Calculated properties

At the r²SCAN level, a Ga atom (neighbours O at 1.86, 1.88, 1.89, 2.01 and 2.04 Å; nearest metal Ga at 2.84 Å; 4.55 Å from the defect) at an O vacancy (charge +1; the missing O was bonded to 1 Ga and 2 Zn; nearest metals Ga at 1.6 Å, Zn at 1.9 Å, Zn at 2.1 Å, Ga at 2.9 Å and Zn at 3.4 Å) in amorphous Ga-Zn-O with Ga:Zn = 1:2 (remark: not checked against measurements; a learned potential made the glass; this method's Ga and In couplings were 30 to 70% too small in two measured radicals; the isotropic part lacks core polarization; this form is never the stable one in HSE06) shows an isotropic ⁶⁹Ga hyperfine interaction A_iso of 71.0 MHz, a principal value of A(⁶⁹Ga) with the smallest magnitude of 67.0 MHz, a ⁶⁹Ga hyperfine coupling Ayy (intermediate-magnitude principal value) of 67.2 MHz and a largest-magnitude ⁶⁹Ga A-tensor principal component of 78.8 MHz.
According to r²SCAN, a Zn atom (neighbours O at 1.81, 1.89 and 2.01 Å; nearest metal Zn at 2.70 Å; 2.38 Å from the defect) at an O vacancy (charge +2; the missing O was bonded to 4 Zn; nearest metals Zn at 2.4 Å, Zn at 2.8 Å, Zn at 3.0 Å, Zn at 3.1 Å and Ga at 3.6 Å) in a-In–Ga–Zn–O with cation ratio In:Ga:Zn = 1:3:6 (remark: such values missed their lab check; a learned potential made the glass; includes a lasting rearrangement of the glass) has a nuclear quadrupole coupling constant C_Q of ⁶⁷Zn of 52.3 MHz and an EFG asymmetry parameter η of 0.71.
At the ωB97M-V//r²SCAN+rVV10 level, the reaction Hf* + CO(g) → Hf(CO)* at the added Hf atom (originally bonded to 6 F) on HfF4(100) with a single HfF4 unit added (1.52 nm² cell) (remark: not checked against measurements) shows a reaction energy of ligand uptake of -0.46 eV.
According to DD-r²SCAN, a magnesium atom occupying an aluminum lattice site in sapphire (Al2O3) (net spin 1 μB at charge 0 and 0 μB at charge -1) (remark: such values missed their lab check) has a vertical emission energy for radiative electron capture at charge state 0 of 6.69 eV and a vertical photoionization energy for hole emission from charge state 0 of 3.46 eV.
According to rev-vdW-DF2, a stack of α-In2Se3 (fourfold side up), α-In2Se3 (fourfold side down) and α-In2Se3 (fourfold side down) (bottom to top) in AcBbA CaAbC BcCaB stacking (sites lettered from the bottom, anions in capitals) (remark: not checked against measurements) has a lattice constant (fixed at the monolayer value) of 4.057 angstrom.
At the DD-r²SCAN level, nitrogen at a substitutional site paired with the oxygen interstitial in alpha-Ge (net spin 1 μB at charge 0 and 0 μB at charge -1) shows a trap level Et − Ev (0/-) of 0.33 eV and a trap depth Ec − Et (0/-) of 0.38 eV.
At the GGA-PBEsol level, ScN (scandium nitride) (Fm-3m) (in tension along [110], other stresses relaxed) shows a true stress σ at a tensile strain of 1% of 3.89 GPa, a true stress σ at a tensile strain of 2.5% of 9.33 GPa and a true stress σ at a tensile strain of 5% of 17.4 GPa.
According to r²SCAN with half a core hole, an O atom (of a hydroxyl; neighbours Zn at 2.00 Å (which has 4 O), Zn at 2.04 Å (4 O), In at 2.46 Å (6 O); H at 0.995 Å; 1.0 Å from the defect) at interstitial H (charge +1; as a hydroxyl; nearest metals Zn at 2.5 Å, Zn at 2.5 Å, Zn at 2.6 Å, In at 2.7 Å and In at 3.2 Å) in amorphous In-Ga-Zn oxide (In:Ga:Zn = 2:1:3) (remark: such values missed their lab check; a learned potential made the glass; includes a lasting rearrangement of the glass) has an O K-edge absorption onset shift relative to the same atom without the defect of 1.97 eV and an O K-edge absorption centroid shift relative to the same atom without the defect of 1.61 eV.
At the PBEsol on HSE06 geometries level, a niobium atom occupying a hafnium lattice site paired with an oxygen monovacancy in monoclinic HfO2 (charge +2, spin 1/2, on the O site with 3 Hf at a mean 2.08 Å, about C1 symmetry, nucleus: O with 1 Nb at 1.97 Å and 2 Hf at 2.12 to 2.17 Å, 1.97 Å from the atom with the most spin) shows an isotropic hyperfine parameter a for ¹⁷O of 2.50 MHz, an electron–nuclear dipolar coupling constant T for ¹⁷O (A∥ = A_iso + 2T) of -5.22 MHz, a ¹⁷O CQ of -1.85 MHz and a local spin population from Voronoi analysis of 0.058 electrons.
According to optB88-vdW//rev-vdW-DF2, adsorbed SiHCl2 on the Si-terminated (10-12) surface of NbSi2 at a preadsorbed Si coverage of 13.7 atoms nm⁻² (1.53 nm² cell) (remark: the same calculation in rev-vdW-DF2 missed its lab check on clean surfaces; the surface itself rearranges; the layer has a lower arrangement that the search missed) has a formation energy relative to HCl(g), SiH4(g) and H2(g) of -2.70 eV and a shift in adsorption energy vs. the clean surface (positive if weaker) of -0.19 eV.
According to r²SCAN, Si-terminated CoSi2(111)/β-Si3N4(0001) coincidence interface with Mg on the Co site (one solute atom per 0.49 nm², matched at 4:1 surface cells, rotated by 0°, Si3N4 strained by -1.2% and -1.2%) (remark: this method missed its lab check; an idealized interface, with no sites tried inside the Si3N4; depends on the coverage, as the cell is narrow; the fracture surfaces are metastable) has a change in ideal work of separation per segregant atom, Rice-Wang thermodynamic model, segregant on the CoSi2 fracture surface (negative if embrittling) of -0.51 eV and a change in ideal work of separation per unit area on solute segregation, solute remaining on the CoSi2 surface of -0.17 J m-2.
According to ωB97M-V/SMD//B3LYP-D4 with no outer waters, [TiO(C3H3O4)(H2O)3]+ (solvent: water) (distorted octahedral, singlet, ligand bound by 2 carboxyl O, protonated at carboxyl O; ligand, in any protonation state: malonate) has a partial charge on Ti from IAO population analysis of 1.42 e, a Knizia IAO charge on the malonate ligand of -0.49 e, a q_IAO(O_oxo) of -0.59 e, a ⟨q_IAO⟩ of the H₂O ligands of 0.22 e and an IAO partial charge of the most positively charged hydrogen atom of 0.453 e.
According to r²SCAN, Sb-for-W substitution in amorphous W39Si23N38 (mean over sites) (remark: not checked against measurements; a learned potential made the glass) has a substitutional defect formation energy (bulk Sb and bulk W reservoirs) of 1.89 eV.
At the harmonic transition-state theory on optB88-vdW//rev-vdW-DF2 level, the reaction Sc(Me-amd)3* → Sc(CH3NC(CH3)NCH2)(Me-amd)2* + H* on Al/Sc-terminated Al3Sc(111) precovered with 3.4 C2H5 per nm² (2.03 nm² cell, Me-amd: N,N'-dimethylacetamidinate) (remark: the same calculation in rev-vdW-DF2 missed its lab check on clean surfaces' barriers; may be too fast, as any rise to the separated fragments isn't counted) shows a log10(kf/s⁻¹) at 200 °C of 3.2, a log10(kf/s⁻¹) at 300 °C of 4.9, a log10(kf/s⁻¹) at 400 °C of 6.0 and a log10 of the reactive uptake coefficient at 300 °C, excluding site blocking by the layer of -2.9.
According to GGA-PBEsol, a single Mg adatom at an A step (with a square microfacet) of Pt(111) (remark: the same calculation in r2SCAN+rVV10 missed its lab check on barriers) has an activation energy for adatom hopping on the upper terrace of 0.125 eV, an activation energy for adatom hopping along the foot of the step of 0.439 eV, an activation energy for hopping down over the step edge, starting at the upper edge of 0.364 eV, an Ehrlich–Schwoebel barrier for hopping (step-descent saddle energy minus terrace saddle energy) of 0.286 eV, a step-edge exchange barrier for downward transport, referenced to the adatom at the upper edge of 0.707 eV and an additional step-edge barrier for exchange descent, taken as descent saddle energy minus terrace saddle energy of 0.630 eV.
At the RPBE on r²SCAN geometries level, one impact of a neutral 25 eV Ar atom on α-cristobalite SiO2(101) with 4.9 Si–H per nm² (incident along the normal, aimed at a point 0.1 Å from the highest Si atom, on a line that passes 0.68 Å from H 1.3 Å above the top and 0.10 Å from Si at the top, slab at 0 K, at the moment of the greatest force on the projectile) (remark: not checked against measurements; one trajectory, not a mean) shows an E_pot − E_pot(slab at rest, projectile at ∞) of 14.20 eV.
According to RPBE, an adsorbed In_6 cluster on the clean (001) surface of C54-type TiSi2 (unreacted with the surface) (remark: the same calculation in r2SCAN+rVV10 missed its lab check; the thin slab distorts; the surface is metastable, as it has a lower form) has an energy of the heaped or upright form relative to the flat-lying form of -0.05 eV.
According to r²SCAN, an O atom (bonded to 1 Ga and 2 Zn; 3.13 Å from the defect) at interstitial H (charge -1; as a hydroxyl; nearest metals Zn at 2.4 Å, Ga at 2.4 Å, Ga at 2.4 Å, Zn at 2.5 Å and Ga at 2.6 Å) in amorphous Ga-Zn-O with Ga:Zn = 2:1 (remark: such values missed their lab check; a learned potential made the glass; metals trap two of the electrons; includes a lasting rearrangement of the glass) has an oxygen-17 quadrupolar coupling C_Q of 3.48 MHz and an EFG asymmetry parameter η of 0.51.
According to LDA, a bilayer of BiTeCl (Te-Bi-Cl from the bottom) on BiTeCl (Cl-Bi-Te from the bottom) midway between AcB CaB and AcB AbC stacking (sites lettered from the bottom, anions in capitals) (remark: not checked against measurements) has an energy relative to AcB CaB stacking of 29.79 meV per unit cell and an interlayer separation measured between the facing planes of atoms of 3.155 angstrom.
According to a mean-field microkinetic model on rev-vdW-DF2 (worse than guessing on published processes), thermal ALD of Al3Ti on Al-terminated Al3Ti(110) using Ti(CH3)Cl3, Al(CH3)3 and H2 in sequence (doses: 10 Pa for 2 s then 100 Pa for 10 s then 100 Pa for 10 s, with 5 s purges) (remark: this model missed its lab check; growth from the precursor alone may be false; the model has no sink for the precursor's carbon, so any that stays limits growth; saturation is unsure, as dense layers rebuild the surface; self-limited growth, off the film's composition, with solid TiC favoured) has a net Al growth per cycle at 300 °C of 0.45 atoms/nm² and a net Ti growth per cycle at 300 °C of 0.95 atoms/nm².
According to binary-encounter-Bethe (BEB) theory on G0W0 levels//ωB97X-D3(BJ), gaseous AlCl(NH2)2 (name: diamidochloroaluminium) (remark: not checked against measurements) has an electron energy E_max at peak ionization cross section of 70 eV.
At the transition-state theory with Eckart tunneling on PW6B95-D3(BJ)//ωB97X-D3(BJ) level, the protonolysis reaction SiH2I2(g) + (CH3)2NNH2(g) → SiH2INHN(CH3)2(g) + HI(g) (remark: the same calculation in ωB97M-V missed its lab check on rates) shows a log10(k∞/cm³ molecule⁻¹ s⁻¹) at 100 °C of -17.3, a log10(k∞/cm³ molecule⁻¹ s⁻¹) at 200 °C of -16.9, a log10(k∞/cm³ molecule⁻¹ s⁻¹) at 300 °C of -16.6 and a log10(k∞/cm³ molecule⁻¹ s⁻¹) at 400 °C of -16.3.
According to binary-encounter-Bethe (BEB) theory on G0W0 levels//ωB97X-D3(BJ), gaseous SeO2(OH) (name: hydroxodioxoselenium) (remark: not checked against measurements) has a total ionization cross section at an incident electron energy of 100 eV of 8.24 Å², a total ionization cross section at an incident electron energy of 200 eV of 7.01 Å², a total ionization cross section at an incident electron energy of 500 eV of 4.34 Å² and a total ionization cross section at an incident electron energy of 1000 eV of 2.69 Å².
According to transition-state theory on RPBE with PBEsol's prefactor, a single Ni adatom at an A step (with a square microfacet) of Pd(111) (remark: the same calculation in r2SCAN+rVV10 missed its lab check on barriers; the slab's magnetism may be an artefact) has a jump rate per path parallel to the step at its foot, 25 °C of 24000 s⁻¹, a jump rate per path parallel to the step at its foot, 100 °C of 1.1e+06 s⁻¹, a jump rate per path parallel to the step at its foot, 250 °C of 9.2e+07 s⁻¹ and a jump rate per path parallel to the step at its foot, 400 °C of 1.1e+09 s⁻¹.
According to GGA-PBEsol, the band of the scissor of NH2 bonded to Si (one mode per cell) at the reacting site after the step N-H* + HfCl4 → N-HfCl3* + HCl on β-Si3N4(0001) with 6.0 NH2/nm² and 6.0 NH/nm² (1.5 nm² cell) (remark: not checked against measurements; the product may have lower forms; rough, from few k-points) has an IR intensity per cell summed over both in-plane directions of 16 km/mol.
According to LC-ωPBE-D3(BJ)/SMD//B3LYP-D4, Si-H oxidation of SiH(OH)2-H by H2O2(aq) (3 further explicit waters, etchant at 1 mol/L, one-step oxidation) (remark: this method missed its lab check) has a ΔG(separated reactants → reactant complex) at 25 °C of 25.3 kJ mol⁻¹, a transition-state free energy relative to infinitely separated reactants at 25 °C (Si–O and H–O bonds form as Si–H and O–O bonds break) of 131.8 kJ mol⁻¹ and a Gibbs free energy change from the separated reactants to the product complex at 25 °C of -437.6 kJ mol⁻¹.
At the r²SCAN+rVV10 level, Sn substituting for Co at the coincidence interface of Si-terminated CoSi2(111) with two sheets of graphene (one solute atom per 1.10 nm², matched at 3:7 surface cells, rotated by 10.9°, graphene strained by 0.1% and 0.1%) (remark: not checked against measurements; an idealized interface, with no sites tried inside the graphene) shows a minimum segregation energy over all sites, relative to a substitutional site in bulk CoSi2 (negative if bound) of -2.73 eV.
At the rev-vdW-DF2 level, the band of the Hf-O stretch of OH bonded to Hf and La (one mode per cell) at the reacting site after the step O-H* + O-HfCl3* → (O)2HfCl2* + HCl (earlier: HfCl4 binds at O-H and loses Cl as HCl) on hydroxylated hexagonal La2O3(0001), with 10.0 OH per nm² (1.2 nm² cell) (remark: one of several forms of this termination; the product may have lower forms) shows an avg. bond length (stretching bonds) of 2.091 angstrom.
According to RPBE//rev-vdW-DF2, the surface reaction Al(N(CH3)2)2(ads) + NiCl2(ads) → Al(N(CH3)2)2Cl(ads) + NiCl(ads) on Al-terminated NiAl(100) (remark: the saddle is only one stage's, and another may be higher; DFT didn't follow the whole path) has an activation barrier with respect to the separately adsorbed reactants of 0.60 eV.
At the ωB97M-V/SMD//B3LYP-D4 with no outer waters level, [ScBr(H2O)5]²⁺ in aqueous solution (octahedral, singlet) shows a partial charge on Sc from IAO population analysis of 1.36 e, an IAO partial charge on coordinated Br of -0.47 e, a ⟨q_IAO⟩ of the H₂O ligands of 0.22 e and an IAO partial charge of the most positively charged hydrogen atom of 0.453 e.
At the GGA-PBEsol level, the band of the Mo-Cl stretch of Cl bonded to Mo (one mode per cell) at the reacting site after the step MoO2Cl2 → MoO2Cl* + Cl* on bare Rh(111) (1.0 nm² cell) (remark: such values missed their lab check in r2SCAN+rVV10; the product may have lower forms) shows a harm. freq. of 413 1/cm.
According to harmonic transition-state theory on RPBE//rev-vdW-DF2, the reaction CH3* → CH2* + H* on Si-terminated NiSi2(111) precovered with 5.2 CH3 per nm² (1.15 nm² cell) has a log10(kf/s⁻¹) at 200 °C of -5.0, a log10(kf/s⁻¹) at 300 °C of -1.9, a log10(kf/s⁻¹) at 400 °C of 0.2 and a log10 of the backward rate constant in site⁻¹ s⁻¹ at 300 °C and unit coverages of 6.1.